DFT results

Co1 Ni1 Pt2 (space group Pmmm)
functional: PBEsol
magnetic moment: 0.84 μB per atom